## orthorhombic LaCu₂Ga₅ in Immm
linear response in r2SCAN results
λ_ep: 0.44

## trigonal La₆TcCo in P3̄1m
linear response in r2SCAN results
λ_ep: 0.80

## ZrCu2Zn in Fm-3m
linear response in r2SCAN results
λ_ep: 0.34

## orthorhombic Sr₂Ag₅Al₅ in Pmmm
linear response in r2SCAN results
λ_ep: 0.40

## rhombohedral YO in R3̄m
linear response in r2SCAN results
λ_ep: 0.17

## hexagonal MgZr₅In₃ in P6₃/mcm
linear response in r2SCAN results
λ_ep: 0.51

## rhombohedral Ca₂Pd₃ in R3̄m, spin-orbit: if heavy
linear response in r2SCAN results
λ_ep: 0.28

## tetragonal Sc₂TcGe₂ in P4/mbm
linear response in r2SCAN results
λ_ep: 0.64